Simulation summary

Compound	Space group	System	Theory	Remark	Defect formation enthalpy ΔH_f [eV]
MgZn6O7	R3m	neutral Mg-on-Zn antisite (site 5 of 6), 42-atom cell, from the pure elements	SevenNet-l3i5 (machine-learned potential)	-	-2.38
CaPd6In6	C2/m	neutral Ca on the In site (Ca_In) (6-fold site), 26-atom cell, from the pure elements	PET-OMat-S (machine-learned potential)	-	0.01
YSc3Al2N6	P2/m	neutral Y on the Sc site (Y_Sc) (site 2 of 2), 24-atom cell, from the pure elements	HSE06	doubtful: it includes the strain energy of another functional's geometry	0.64
Fe11Ge5	Pm-3m	neutral Ge-site vacancy (V_Ge) (site 1 of 3), 32-atom cell, Ge-rich	r²SCAN	-	-0.70
SnGe3Si10	Cm	neutral Ge vacancy (site 3 of 3), 28-atom cell, from the pure elements	PBEsol	doubtful	2.63
Ti2AlN	R3m	neutral Al self-interstitial (Al_i), 28-atom cell, from the pure elements	HSE06	doubtful: it includes the strain energy of another functional's geometry	1.86
Sr2ScSbO6	I4/m	neutral Sb on the Sr site (Sb_Sr), 30-atom cell, from the pure elements	r²SCAN+D3(BJ)	-	7.26
CaPt3P	Pm	neutral P-site vacancy (V_P), 30-atom cell, from the pure elements	PET-MAD-S 1.6 (machine-learned potential)	-	2.86
La3RhIn3Si2	P31m	neutral Si-site vacancy (V_Si), 27-atom cell, from the pure elements	PET-OMAD-S (machine-learned potential)	-	0.88
Ti6RuAlC4	P-6m2	neutral Ti-site vacancy (V_Ti) (site 3 of 3), 48-atom cell, from the pure elements	PET-OMAD-S (machine-learned potential)	-	7.68
ordered Mg1.5Zn0.5SnO4	Imm2	neutral Sn self-interstitial (Sn_i), 28-atom cell, from the pure elements	r²SCAN+D3(BJ)-ATM	-	6.87
Tl2PdCuF6	I4/mmm	neutral F self-interstitial (F_i), 30-atom cell, from the pure elements	PET-MAD-S 1.6 (machine-learned potential)	-	-0.30